Simulation summary

## Nb2CrMn in P4/mmm, neutral Mn vacancy, 32-atom cell, from the pure elements
HSE results
remark: doubtful: it includes the strain energy of another functional's geometry
formation enthalpy: 1.18 eV

## ordered W0.5Mo0.5Se0.5Te1.5, neutral missing Te atom (site 1 of 3) in a sheet, 36-atom cell, μi = μi(pure element)
r²SCAN results
formation enthalpy: 2.46 eV

## ordered In0.8Al0.2P0.8Sb0.2 in Cm, monoclinic, neutral interstitial Al, 30-atom cell, μi = μi(pure element)
GGA-PBEsol results
remark: doubtful
formation enthalpy: 1.92 eV

## Ga3Al3As2Sb4 in Pmm2, neutral Al vacancy (next to 2 As and 2 Sb), 24-atom cell, from the pure elements
GGA-PBEsol results
remark: doubtful
formation enthalpy: 2.34 eV

## ScIrBi in F-43m, neutral Ar interstitial, 24-atom cell, from the pure elements
r²SCAN results
formation enthalpy: 4.30 eV

## Hf2Co6B in P4/mmm, tetragonal, neutral missing B atom, 36-atom cell, μi = μi(pure element)
r²SCAN results
formation enthalpy: 1.00 eV

## Ba2ZrSnO6 in P4/mmm, tetragonal, neutral interstitial Sn, 30-atom cell, μi = μi(pure element)
GGA-PBEsol results
formation enthalpy: 8.42 eV

## Nb14MoRh in P4/mmm, tetragonal, neutral missing Nb atom (site 1 of 5), 32-atom cell, μi = μi(pure element)
AM05 results
remark: doubtful: it includes the strain energy of another functional's geometry
formation enthalpy: 3.46 eV